Computed values

[r2SCAN+rVV10] clean (100) surface of MgO, ligand transfer O* + PF5 → O-PF4* + F*, which hands F to a top Mg atom (originally bonded to 5 O), A = 1.41 nm² per surface cell (remark: includes a rearrangement of the surface): length of the F–Mg bond formed in the reaction, in the product geometry = 2.02 Å, length of the P–O bond formed in the reaction, in the product geometry = 1.53 Å